a-Ti0.50Si0.50/Si interface model 3 with Ga_Si in plane 5 (site 1, 4 Si in the first shell); PET-MAD (a learned potential, unrelaxed); E_seg relative to the bulk -0.104 eV
As dopant occupying Si site 2 in plane 2 of an amorphous Ti0.50Si0.50 contact to Si (1 Ti and 4 Si nearest neighbors, sample 26); r2SCAN (our DFT code, on VASP's structure); E_seg relative to the bulk -0.414 eV; electron barrier height shift -0.0524 eV